Simulation summary

1. LiTaIrGa (F-43m), carriers: electrons: a model fitted to full electron-phonon transport (PBEsol, on bands fitted to HSE06's, with spin-orbit coupling) maximum n-type power factor (direction-averaged, from a model fitted to full matrix elements) 33 μW/(cm K²)